DFT results

SrPbTiSnO6 (#216) / MACE-MPA-0 (machine-learned potential) / formation energy -2.41 eV/atom
SnSiO4 (I41md), +1% uniaxial strain along [001] / PBE / electron effective mass 0.26 m_e
In3Ga2AlSb6 (#156), P3m1-type order, 25% pairs of dissimilar atoms / MACE-MPA-0 (machine-learned potential) / volume 32.9 Å³/atom
Fe3Co2Ni (P4/mmm), +3% uniaxial strain along [001], other dimensions held / EAM (force field) / energy relative to the unstrained cell 6.062 meV/atom / uniaxial stress, positive in tension 5.617 GPa
Sc2Ge2Se5 (#164) / LDA (remark: without LO-TO splitting) / highest zone-center phonon 287 cm-1
Al4Se3S (#156), keeping the Ga4Se3S lattice / HSE06@PBE / theoretical smallest direct gap 2.660 eV
ZrSiO4 (Cmmm), at 3 GPa / MACE-MPA-0 (machine-learned potential) / lowest optical phonon at the zone centre (negative if imaginary) 132.5 cm⁻¹
Sr2HfTiO6 (Amm2), +4.5% shear strain between [001] and [100] / r²SCAN / hole mass (harmonic mean over directions) 1.348 m_e / energy relative to the unstrained cell 7.733 meV/atom / shear stress 4.196 GPa
AlPO4 (I-4), +2.4% uniaxial strain along [110], other dimensions held / AM05 / theoretical band gap 6.14 eV [measured: unstrained AlPO4 (phase not stated): optical gap 8.1 eV]
GaAlAsSb (#156), -1.6% strain applied along the [0001] axis / GW (G₀W₀@PBE) / theoretical smallest direct gap 0.748 eV
H2ZrTeO6 (R-3) / PBE / formation energy -1.46 eV/atom
corundum-type Ti2O3 (R-3c) / r²SCAN+rVV10 (remark: doubtful) / density of states within about 0.2 eV of the Fermi level 0.366 states/eV per atom
Pb3Zr2TiO9 (#8), +0.75% strain applied along the [001] axis / PBE / lattice constant a 10.23 Å / lattice constant b 5.822 Å / lattice constant c 7.225 Å / density 7.691 g/cm³ / mean distance to the nearest neighbour 2.076 Å / shortest distance from Zr to its first shell of neighbours 2.015 Å
Rb2CdSe2O6 (#166) / PW91 / electron effective mass 0.62 m_e
AuCu3-type MgPd3 / PBEsol+SOC (remark: doubtful) / mean Fermi velocity 3.511 10⁵ m/s
ZnSiO3 (#155), +1.5% strain applied along the [11-20] axis / HSE06@PBE / theoretical band gap 5.16 eV
wurtzite SiGe / revPBE (remark: doubtful: it includes the strain energy of another functional's geometry) / formation energy 0.05 eV/atom
La2FeAlO6 (#148), (0001) plane strained biaxially by +1.5%, remaining dimensions unchanged / CHGNet 0.3.0 (machine-learned potential) (remark: not the ground state) / energy relative to the unstrained cell 5.694 meV/atom / mean in-plane stress, positive in tension 5.131 GPa
WMoSe4 (#187), +1.6% isotropic strain within the (0001) plane / rev-vdW-DF2 / strain normal to the (0001) plane -0.742 %
In3GaN4 (#160) / HSE06 / theoretical smallest direct gap 0.816 eV
TlAg3Se2 (#12), -1.6% isotropic strain within the (001) plane / r²SCAN (remark: doubtful) / hole mass (harmonic mean over directions) 0.348 m_e
BaSrIn2O5 (#9), +1.5% strain applied along the [100] axis / PBEsol+D3 / theoretical band gap 0.97 eV
HfWCrC3 (P3m1) / PET-OMat-S (machine-learned potential) / volume 10.5 Å³/atom
IrSi2 (#225), -2.4% strain applied along the [001] axis / PBEsol / volume 15.2 Å³/atom
TiIrO4 (I-4m2), +1% uniaxial strain along [110] / CHGNet 0.3.0 (machine-learned potential) / energy relative to the unstrained cell 0.290 meV/atom / uniaxial stress, positive in tension 0.751 GPa
FePtPd2 (#216) / SevenNet-0 (machine-learned potential) / lowest optical phonon at the zone centre (negative if imaginary) 110.5 cm⁻¹
InGaPAs (P3m1), -3% uniaxial strain along [0001] / HSE06@PBE / theoretical band gap 0.84 eV
Ti2NbTa2C5 (#44) / PBE / volume 10.8 Å³/atom
TiMo (#166) / LDA (remark: doubtful: it includes the strain energy of another functional's geometry) / energy relative to the Pmm2 structure 258.5 meV/atom
Ag5NiSn2 (Pm), +1.2% biaxial strain in the (100) plane / PBEsol / density of states within about 0.4 eV of the Fermi level 0.393 states/eV per atom / energy relative to the unstrained cell 1.928 meV/atom / mean in-plane stress, positive in tension 1.509 GPa
Ni2GeSi (#25) / PBE / volume 12.6 Å³/atom
Y2OTe2 (#187) / PBE / formation energy -1.90 eV/atom